DFT results

Crystal  Symmetry  System  Theory  Remark  Result  measured
monoclinic GaIn2BAs4  Cm, monoclinic  at 4 GPa  DFT (PBE)  -  cell length a 14.89 Å; b lattice parameter 3.944 Å; unit-cell edge length c 6.844 Å; mass per unit volume 5.632 g/cc; avg. NN distance r_NN 2.310 Å; mean first-shell distance at the As site 2.398 Å  -
orthorhombic ordered Hf0.75Zr0.25N  Cmmm, orthorhombic  -  LAK  -  D(E) averaged from about 0.2 eV below to about 0.2 eV above E_F 0.311 states/eV per atom  -
hexagonal TiMoS4  P-6m2, hexagonal  (0001) in-plane biaxial strain of -1.5%  PBE+D3(BJ)  -  average volume per atom 17.3 Å³/atom  -
tetragonal CoNiSi2  P4mm, tetragonal  -  DFT (PBEsol)  -  D(E) averaged from about 0.2 eV below to about 0.2 eV above E_F 0.466 states/eV per atom; mean Fermi velocity ⟨v_F⟩ 3.349 10⁵ m/s  -
BaAl2ZrO6  P21/m  at 3 GPa  DFT (PBEsol)  -  average volume per atom 13.3 Å³/atom  -
monoclinic ordered Ga0.75Al0.25As  Cm, monoclinic  (001) in-plane biaxial strain of +0.5%  MACE-MPA-0 (machine-learned potential)  without LO-TO splitting  highest optical phonon frequency at Γ 329 cm-1  -
Li2AuAgSn2  P-6m2  -  PET-OMAD-S (machine-learned potential)  -  lowest Γ-point phonon frequency excluding acoustic modes (imaginary reported as negative) 20.65 cm-1  -
MnAl2Te4  I-42m  -  MACE-MPA-0 (machine-learned potential)  -  average volume per atom 32.3 Å³/atom  -
CdHg3S2Se2  P3m1  -  Stillinger-Weber (force field)  -  G_VRH 24.36 GPa; Young's modulus E in the Hill approximation 64.30 GPa; single-crystal elastic constant C11 94.65 GPa; single-crystal elastic constant C12 44.72 GPa; single-crystal elastic constant C13 39.68 GPa; single-crystal elastic constant C33 97.22 GPa  -
InGa2SbAs2  P3m1  -  DFT (PBE)  -  K_0 50 GPa  -
trigonal Mo3ReS5Se3  P3m1, trigonal  (0001) in-plane biaxial strain of +0.8%  PBE+D3(BJ)  -  maximum spin magnetic moment on a single atom 0.338 Bohr magnetons; ΔE vs. the undeformed cell 1.459 meV per atom; average in-plane stress (tensile positive) 1.581 GPa  -
Pb2BiTaO6  Amm2  +1% biaxial strain in the (001) plane, other dimensions held  DFT (PBEsol)  -  directional harmonic mean hole mass ⟨1/m_h*⟩⁻¹ 0.594 mₑ; ΔE vs. the undeformed cell 1.631 meV per atom; average in-plane stress (tensile positive) 1.908 GPa  -
stannite Cu2CdSnTe4  -  at 0.5 GPa  DFT-LDA  -  calculated E_gap 0.00 eV  -
orthorhombic HfVTi2Si4  Pmm2, orthorhombic  -  PET-OMat-S (machine-learned potential)  -  average volume per atom 15.3 Å³/atom  -
orthorhombic ordered Si0.5Ge0.5  Pmm2, orthorhombic  -  DFT (PBE)  -  calculated E_gap 0.54 eV  Si0.5Ge0.5 (alloy, amorphous): optical gap = 1.43 eV (film, hydrogenated a-Si,Ge:H, about 50 at.% Ge, magnetron sputtered, Tauc plot)
2H-WSe2  P63/mmc  at 6 GPa  PET-OMAD-S+D3(BJ) (machine-learned potential)  -  lowest Γ-point phonon frequency excluding acoustic modes (imaginary reported as negative) 40.13 cm-1  -
monoclinic MgCdZn4O6  P2/m, monoclinic  -  HSE06@PBE  -  calculated E_gap 2.36 eV  -
monoclinic In3Li5O4  C2/m, monoclinic  -  PBEsol+D3(BJ)  -  D(E) averaged from about 0.4 eV below to about 0.4 eV above E_F 0.153 states/eV per atom  -
orthorhombic ordered Ga0.25Al0.75As  Amm2, orthorhombic  (100) in-plane biaxial strain of +2.4%  PET-MAD-S 1.6 (machine-learned potential)  without LO-TO splitting  highest optical phonon frequency at Γ 368 cm-1  -
trigonal ordered W0.5Mo0.5SiC2  P3m1, trigonal  ordered, space group P3m1, 40% unlike pairs  SevenNet-l3i5 (machine-learned potential)  -  average volume per atom 11.6 Å³/atom  -
rhombohedral gallium antimonide  R-3m, rhombohedral  -  PBE+D3(BJ)  -  D(E) averaged from about 0.2 eV below to about 0.2 eV above E_F 0.502 states/eV per atom; mean Fermi velocity ⟨v_F⟩ 13.06 10⁵ m/s  -
tetragonal Cs3CoBr5  I4/mcm, tetragonal  (001) in-plane biaxial strain of +2%  DFT (PBE)  -  cell length a 10.09 Å; unit-cell edge length c 15.00 Å; mass per unit volume 3.727 g/cc; avg. NN distance r_NN 2.982 Å; minimum first-shell distance around Co 2.401 Å; largest Co–ligand distance in the first coordination shell 2.401 Å  unstrained Cs3CoBr5 (tetragonal, I4/mcm): a = 9.62, c = 15.16 Å
trigonal ordered CdS0.5Se0.5  P3m1, trigonal  (0001) in-plane biaxial strain of -1.5%  MACE-MPA-0 (machine-learned potential)  without LO-TO splitting  highest optical phonon frequency at Γ 245 cm-1  -
TaW2MoSe8  Pmm2  -  PBE+D3(BJ)  -  largest Se–ligand distance in the first coordination shell 2.579 Å  -